compound, case, functional, remark, net areal density of Co atoms added per cycle at 400 °C [atoms/nm²], net areal density of Si atoms added per cycle at 400 °C [atoms/nm²]
thermal atomic layer deposition of CoSi₂ on the Co/Si-terminated (110) surface of CoSi₂ by sequential exposure to Co(tmeda)Cl₂ and Si₂H₆, "doses: 10 Pa for 2 s then 100 Pa for 10 s, with 5 s purges, tmeda: tetramethylethylenediamine", a mean-field microkinetic model on r2SCAN+rVV10//rev-vdW-DF2 (worse than guessing on published processes), "this model missed its lab check; growth from the precursor alone may be false; the model has no sink for the precursor's carbon, so any that stays limits growth; some by-products' volatility is assumed; saturation is unsure, as dense layers rebuild the surface; no growth of CoSi2, with solid C favoured; that may be false, as this functional puts deposition too far uphill", 0.00, 0.0070